Calculated properties

## otherwise H-covered 4H-SiC(000-1) with bilayer steps, reaction PH2* → PH* + H* (decomposition of an adsorbed fragment; the group's H moves to a surface Si atom that is two bonds from its site) at two neighbouring atoms of a step's edge (Si-PH2 and bare Si), 2.62 nm² cell
RPBE//r²SCAN+rVV10 results
remark: not checked against measurements
net energy change on reaction, ΔE: -0.20 eV

## SiIN(CH3)2* → SiN(CH3)2* + I* on the Si-terminated tetragonal MoSi2(112) surface
rev-vdW-DF2 results
remark: not checked against measurements
reaction energy at infinite separation of the adsorbed species: -0.08 eV

## conversion of the ring species cyclo[CCCH2CH2CHCHCH2CH]* to cyclo[CCCH2CHCHCHCH2CH]* with release of H* onto Rh(211)
optB88-vdW//rev-vdW-DF2 results
remark: not checked against measurements
reaction energy at infinite separation of the adsorbed species: -0.05 eV

## amorphous HfO2 with 6.7 OH per 100 Å² of surface, reaction O-H* + Hf(MeCp)2Me2 → O-Hf(MeCp)Me2* + MeCpH (Hf(MeCp)2Me2 = dimethylbis(methylcyclopentadienyl)hafnium) at a full inhibitor layer of bis(dimethylamino)dimethylsilane (bound by SiMe2(NMe2)2 + H* → SiC4H12N* + C2H7N; 1.7 per nm²), surface cell area 1.19 nm²
ωB97M-V//r²SCAN+rVV10 results
remark: not checked against measurements; a surface atom is drawn up, over an unknown barrier; one patch of a glass that a learned potential made
E(adsorbed products) − E(separated reactants): 1.77 eV
energy of the separated products relative to the separated reactants: 1.40 eV

## the reaction SiHOH* → SiOH* + H* on Ru(10-11)
r²SCAN+rVV10//rev-vdW-DF2 results
remark: not checked against measurements
reaction energy at infinite separation of the adsorbed species: -0.92 eV

## the reaction TiCpCl3* + H* → TiCl3* + CpH* on Si-terminated C49-TiSi2(021) (axes a < c < b)
rev-vdW-DF2 results
remark: this method puts whole depositions too far uphill; the surface itself rearranges
reaction energy at infinite separation of the adsorbed species: -0.56 eV

## the reaction Pt(CH3)3* → Pt(CH3)2* + CH3* on Pt(111)
rev-vdW-DF2 results
remark: this method puts whole depositions too far uphill
reaction energy at infinite separation of the adsorbed species: -0.18 eV

## Si(100)-(2×1), with one H on each dimer atom, etch step (*Si)2SiH2 + H(g) → (*Si)SiH3 + *Si• (H• breaking the Si-Si back bond; once the site has reacted with 1 H2), 1.18 nm² cell
HSE06-D3(BJ)//r²SCAN+rVV10 with a ωB97M-V cluster correction results
remark: not checked against measurements
reaction energy referenced to the separated reactants: -1.06 eV

## amorphous MoO3 with 4.1 × 10¹⁴ OH/cm² (model of Mo native oxide), reaction O-H* + Hf(NMe2)4 → O-Hf(NMe2)3* + HNMe2 (Hf(NMe2)4 = tetrakis(dimethylamido)hafnium), surface cell area 1.46 nm²
optB88-vdW//r²SCAN+rVV10 results
remark: not checked against measurements; one patch of a glass that a learned potential made
reaction energy from the separated reactants to the separated products, with the surface annealed: -2.04 eV

## bond scission of adsorbed CH3N(CH3)CH2CHN(CH3)CH3 that gives CH3N(CH3)CH2CH* and N(CH3)2* on the Si-terminated (111) surface of CoSi2
r²SCAN+rVV10//rev-vdW-DF2 results
remark: not checked against measurements
reaction energy at infinite separation of the adsorbed species: -1.09 eV

## (0001)-oriented α-Al2O3 with a hydroxylated surface, 15.3 bridge-bonded OH per nm², reaction O-H* + (O)2HfCl2* → (O)3HfCl* + HCl (later ligand exchange; following O-H* + HfCl4 → O-HfCl3* + HCl and then O-H* + O-HfCl3* → (O)2HfCl2* + HCl; the grafted Hf is bonded to two O and two OH of the surface), 1.37 nm² supercell
ωB97M-V//r²SCAN+rVV10 results
remark: not checked against measurements
reaction energy to the separated products: 1.34 eV
overall reaction energy to separated products, best site found: 1.28 eV
energy change of reaction up to the adsorbed products: 1.08 eV
E_des of the gaseous product: 0.27 eV

## the reaction AlH(CH3)2* + CoCl2* → AlH(CH3)2Cl* + CoCl* on Al/Co-terminated CoAl(110)
RPBE//rev-vdW-DF2 results
remark: this method puts whole depositions too far uphill; the program warned about an electronic state
reaction energy at infinite separation of the adsorbed species: -0.31 eV

## N2* dissociation into 2 N* on the Al/Ir-terminated IrAl(110) surface
optB88-vdW//rev-vdW-DF2 results
remark: not checked against measurements
reaction energy at infinite separation of the adsorbed species: 0.58 eV

## amorphous SiO2 with 4.1 OH per 100 Å² of surface, reaction [C4H12NSi]* + Ru(cymene)(chd) → [C4H12NSi]Ru(cymene)* + chd (Ru(cymene)(chd) = (1,3-cyclohexadiene)(p-cymene)ruthenium) at a full inhibitor layer of bis(dimethylamino)dimethylsilane (bound by SiMe2(NMe2)2 + H* → SiC4H12N* + C2H7N; 2.1 per nm²), surface cell area 1.45 nm²
optB88-vdW//r²SCAN+rVV10 results
remark: not checked against measurements; a spectator ligand has slipped on or left its metal; one patch of a glass that a learned potential made; the slab has a lower form
energy of the separated products relative to the separated reactants: 2.37 eV

## SiCl3N(CH3)2* → N(CH3)2* + SiCl3* reaction on nickel-terminated δ-Ni2Si(100) (axes b < a < c)
rev-vdW-DF2 results
remark: not checked against measurements
reaction energy at infinite separation of the adsorbed species: -0.48 eV

## splitting of adsorbed CN into adsorbed carbon and nitrogen atoms on the iridium (111) surface already carrying 3.9 carbon atoms per square nanometer, supercell area of 1.03 nm²
r²SCAN+rVV10//rev-vdW-DF2 results
remark: not checked against measurements; the search may have missed a lower arrangement of the layer
reaction energy at infinite separation of the adsorbed species: 0.46 eV

## Si0.5Ge0.5(100)-(2×1), with one H on each dimer atom, reaction Si-H* + Hf(NMe2)4 → Si-Hf(NMe2)3* + HNMe2 (Hf(NMe2)4 = tetrakis(dimethylamido)hafnium), 1.22 nm² cell
HSE06-D3(BJ)//r²SCAN+rVV10 results
remark: not checked against measurements; one random arrangement of the alloy
E(adsorbed products) − E(separated reactants): -0.93 eV
energy of the separated products relative to the separated reactants: -0.47 eV
product desorption energy: 0.46 eV

## dissociation of adsorbed Si2Cl6 into adsorbed SiCl2SiCl3 and Cl on the Co/Si-terminated CoSi(100) surface
r²SCAN+rVV10//rev-vdW-DF2 results
remark: not checked against measurements; an adsorbate has partly split; the slab's lower magnetic state isn't used
reaction energy at infinite separation of the adsorbed species: -1.06 eV

## the reaction Mo(CH3)F5* → MoF5* + CH3* on Mo(321)
RPBE//rev-vdW-DF2 results
remark: this method puts whole depositions too far uphill
reaction energy at infinite separation of the adsorbed species: -1.83 eV

## the reaction Rh(CH3C(CH2)CH3)Cl2* → RhCl2* + CH3C(CH2)CH3* on Al/Rh-terminated RhAl(110)
rev-vdW-DF2 results
remark: this method puts whole depositions too far uphill
reaction energy at infinite separation of the adsorbed species: -0.22 eV

## amorphous WO3 with 4.1 OH/nm² (model of the native oxide on W), reaction RuCpEt(CO)2 → Ru(C5H5)Et(CO)* + CO (RuCpEt(CO)2 = dicarbonyl(cyclopentadienyl)(ethyl)ruthenium), surface cell area 1.46 nm²
optB88-vdW//r²SCAN+rVV10 results
remark: not checked against measurements; may be too low, as electrons probably enter the slab's coarsely sampled conduction band; one patch of a glass that a learned potential made
E(adsorbed products) − E(separated reactants): 0.56 eV
energy of the separated products relative to the separated reactants: 0.76 eV
product desorption energy: 0.20 eV

## bare tungsten(110), reaction Mo(PhEt)2 → C16H19Mo* + H* (by C-H scission; Mo(PhEt)2 = bis(ethylbenzene)molybdenum) at a full inhibitor layer of acetic acid (bound by AcOH → C2H3O2* + ½ H2; 7.4 per nm²), less one molecule per cell,, surface cell area 1.48 nm²
optB88-vdW//r²SCAN+rVV10 results
remark: not checked against measurements
E(adsorbed products) − E(separated reactants): 1.04 eV

## the reaction SiI2OC(CH3)(CHC(CH3)(O))* → acac* + SiI2* on Si-terminated PtSi(011) (axes b < a < c), acac: acetylacetonate
optB88-vdW//rev-vdW-DF2 results
remark: not checked against measurements
reaction energy at infinite separation of the adsorbed species: 0.71 eV

## surface decomposition of SiHI* to SiI* + H* on the Si termination of NiSi2(111)
r²SCAN+rVV10//rev-vdW-DF2 results
remark: not checked against measurements
reaction energy at infinite separation of the adsorbed species: -0.22 eV